* hydroxylated α-cristobalite SiO2(101) (single silanols, 4.9 OH/nm²), band of the antisymmetric Hf-O stretch of OH bonded to Hf (one mode per cell) at the reacting site before the step Hf-O-H* + Hf(NMe2)4 → Hf-O-Hf(NMe2)3* + HNMe2 (earlier: HfCl4 binds at O-H and loses Cl as HCl, then H2O replaces the grafted group's Cl with OH, releasing HCl (three times)), 1.6 nm² cell: DFT-PBEsol (remark: not checked against measurements; less sure, as it couples to atoms that were held; rough, from few k-points) infrared intensity (per cell, summed over both in-plane directions) 250 km/mol